Calculated properties

When a Zn atom (neighbours O at 1.93, 2.06, 2.18 and 2.30 Å; H at 1.78 Å; nearest metal Zn at 2.82 Å; 1.78 Å from the defect) at an O vacancy holding one H (charge 0; as H on metal; the missing O was bonded to 1 Ga and 2 Zn; nearest metals Ga at 1.8 Å, Zn at 1.9 Å, Zn at 2.1 Å, Zn at 2.8 Å and Zn at 3.8 Å) in amorphous InGaZnO4 with a low mass density of 5.24 g cm⁻³ is calculated with r²SCAN (remark: not checked against measurements; a learned potential made the glass; it may ionize in a larger cell; the isotropic part lacks core polarization; this form is never the stable one in HSE06), the isotropic ⁶⁷Zn hyperfine coupling constant is 54.7 MHz, the smallest-magnitude ⁶⁷Zn A-tensor principal component is 52.0 MHz, the principal value of A(⁶⁷Zn) with the second-largest magnitude is 52.5 MHz and the largest-magnitude principal component of the zinc-67 hyperfine interaction is 59.7 MHz.
When a Zn atom (neighbours O at 1.99, 2.00, 2.02, 2.26 and 2.35 Å; nearest metal Ga at 2.87 Å; 4.2 Å from the defect) at an O vacancy (charge +1; the missing O was bonded to 1 Ga and 2 Zn; nearest metals Ga at 1.5 Å, Zn at 2.1 Å, Zn at 2.2 Å, Ga at 2.9 Å and Ga at 3.2 Å) in a-Ga-Zn-O (cation ratio Ga:Zn = 1:1) is calculated with HSE06 on r2SCAN geometries (remark: not checked against measurements; a learned potential made the glass; the isotropic part lacks core polarization; this form is never the stable one in HSE06), the isotropic ⁶⁷Zn hyperfine coupling constant is 10.1 MHz, the smallest-magnitude ⁶⁷Zn A-tensor principal component is 9.6 MHz, the principal value of A(⁶⁷Zn) with the second-largest magnitude is 9.9 MHz and the largest-magnitude principal component of the zinc-67 hyperfine interaction is 10.9 MHz.
When a Zn atom (neighbours O at 1.97, 1.99, 2.00 and 2.03 Å; nearest metal Zn at 2.82 Å; 2.4 Å from the defect) at an O vacancy (charge +1; the missing O was bonded to 2 Ga and 1 Zn; nearest metals Ga at 1.1 Å, Ga at 2.1 Å, Zn at 2.4 Å, Zn at 3.1 Å and Zn at 3.6 Å) in amorphous In-Ga-Zn-O (In:Ga:Zn = 1:3:6) is calculated with r²SCAN (remark: not checked against measurements; a learned potential made the glass; the isotropic part lacks core polarization; this form is never the stable one in HSE06), the isotropic ⁶⁷Zn hyperfine coupling constant is -6.4 MHz, the smallest-magnitude ⁶⁷Zn A-tensor principal component is -6.2 MHz, the principal value of A(⁶⁷Zn) with the second-largest magnitude is -6.5 MHz and the largest-magnitude principal component of the zinc-67 hyperfine interaction is -6.6 MHz.
We ran r²SCAN on a Zn atom (neighbours O at 1.85, 1.87 and 2.05 Å; H at 1.81 Å; nearest metal Zn at 2.91 Å; 1.81 Å from the defect) at interstitial H (charge 0; as H on metal; nearest metals Zn at 1.8 Å, Zn at 1.8 Å, Zn at 2.0 Å, Zn at 2.6 Å and Ga at 2.8 Å) in amorphous Ga-Zn oxide (Ga:Zn = 1:2) (remark: a learned potential made the glass; the structure isn't a minimum in HSE06; the isotropic part lacks core polarization; this form is never the stable one in HSE06) and found that its isotropic ⁶⁷Zn hyperfine coupling constant is -31.6 MHz, its smallest-magnitude ⁶⁷Zn A-tensor principal component is -20.6 MHz, its principal value of A(⁶⁷Zn) with the second-largest magnitude is -30.7 MHz and its largest-magnitude principal component of the zinc-67 hyperfine interaction is -43.4 MHz.
When a Zn atom (neighbours O at 1.92, 1.98 and 2.02 Å; H at 1.72 Å; nearest metal Ga at 2.96 Å; 1.72 Å from the defect) at an O vacancy holding one H (charge 0; as H on metal; the missing O was bonded to 1 Ga and 3 Zn; nearest metals Ga at 1.7 Å, Zn at 2.0 Å, Zn at 2.0 Å, Zn at 2.2 Å and Zn at 3.1 Å) in a-Ga-Zn-O (cation ratio Ga:Zn = 1:5) is calculated with r²SCAN (remark: not checked against measurements; a learned potential made the glass; the isotropic part lacks core polarization; this form is never the stable one in HSE06), the isotropic ⁶⁷Zn hyperfine coupling constant is 9.8 MHz, the smallest-magnitude ⁶⁷Zn A-tensor principal component is 7.9 MHz, the principal value of A(⁶⁷Zn) with the second-largest magnitude is 8.7 MHz and the largest-magnitude principal component of the zinc-67 hyperfine interaction is 12.8 MHz.
We ran r²SCAN on a Zn atom (neighbours O at 1.91, 1.96, 2.11 and 2.13 Å; H at 1.68 Å; nearest metal Ga at 2.89 Å; 1.68 Å from the defect) at interstitial H (charge 0; as H on metal; nearest metals Zn at 1.7 Å, Ga at 2.0 Å, In at 2.9 Å, In at 3.0 Å and Ga at 3.2 Å) in amorphous In-Ga-Zn-O (In:Ga:Zn = 2:1:2) (remark: a learned potential made the glass; the structure isn't a minimum in HSE06; the isotropic part lacks core polarization; this form is never the stable one in HSE06) and found that its isotropic ⁶⁷Zn hyperfine coupling constant is -11.1 MHz, its smallest-magnitude ⁶⁷Zn A-tensor principal component is 10.1 MHz, its principal value of A(⁶⁷Zn) with the second-largest magnitude is -14.3 MHz and its largest-magnitude principal component of the zinc-67 hyperfine interaction is -29.0 MHz.
We ran r²SCAN on a Zn atom (neighbours O at 2.00, 2.06, 2.06, 2.12, 2.17 and 2.32 Å; nearest metal Zn at 2.95 Å; 3.95 Å from the defect) at interstitial H (charge 0; as H on metal; nearest metals Zn at 1.7 Å, In at 2.2 Å, Zn at 2.4 Å, Zn at 2.6 Å and Zn at 3.2 Å) in amorphous In-Ga-Zn-O (In:Ga:Zn = 1:1:2) (remark: a learned potential made the glass; the structure isn't a minimum in HSE06; the isotropic part lacks core polarization; this form is never the stable one in HSE06) and found that its isotropic ⁶⁷Zn hyperfine coupling constant is -1.1 MHz, its smallest-magnitude ⁶⁷Zn A-tensor principal component is 1.6 MHz, its principal value of A(⁶⁷Zn) with the second-largest magnitude is -2.3 MHz and its largest-magnitude principal component of the zinc-67 hyperfine interaction is -2.7 MHz.
When the metal with the most spin at an O vacancy (charge +1) in amorphous In-Ga-Zn oxide (In:Ga:Zn = 5:1:6) is calculated with HSE06 on r2SCAN geometries (remark: not checked against measurements; a learned potential made the glass; the isotropic part lacks core polarization; such forms are almost never the stable ones; most sites may ionize in a larger cell), the isotropic ⁶⁷Zn hyperfine coupling (mean over 4 sites where that is Zn) is 200 MHz, the isotropic ⁶⁷Zn hyperfine coupling (lowest of 4 sites where that is Zn) is 154 MHz, the isotropic ⁶⁷Zn hyperfine coupling (highest of 4 sites where that is Zn) is 268 MHz and the scatter (1σ) of the isotropic ⁶⁷Zn hyperfine coupling (over 4 sites where that is Zn) is 52 MHz.